At the r2SCAN level, B2Os2U in I4/mmm shows a largest local moment of 2.01 μ_B, a magnetization of 0.34 T, an abs(P(EF)) of 24 % and a FM stabilisation energy against the most favourable competing order of 89 meV per magnetic atom.